First-principles data

tetragonal YZr2Zn (P4mm, no. 99) by r2SCAN => cell volume per atom 23.1 Å³ per atom
orthorhombic ZrZn (Pnma, no. 62) by r2SCAN => unscreened free-carrier plasma energy ħω_p 2.63 eV, lowest of the three principal unscreened plasma energies 2.46 eV, first (lowest) plasmon energy 14.99 eV, total solar absorptance of an opaque surface 44 %, fraction of daylight transmitted by a 10-nm-thick film 23 %, width of the hyperbolic frequency range 0.00 eV
MgFe6Ge6 (P6/mmm) by r2SCAN => nearest-neighbour bond length d(Fe–Ge) 2.49 angstrom, shortest Ge–Ge distance 2.58 angstrom, nearest-neighbour bond length d(Mg–Ge) 2.76 angstrom
tetragonal Ac2BiHO (I-4m2, no. 119) by HSE06 => theoretical band gap 0.18 eV